Simulation summary

HCl-covered hydroxylated monoclinic HfO2(-111) (terminal OH 2.3 nm⁻², bridging OH 2.3 nm⁻², HCl 4.6 nm⁻²), 1.31 nm² cell; r²SCAN+rVV10 (remark: from a provisional projection); baseline mean ICOHP per surviving O–Hf back bond, prior to modification, surface O that goes on to bond 1 added H -4.65 eV; ⟨ICOHP⟩ of intact O–Hf backbonds, after modification, surface O with 1 added H -3.38 eV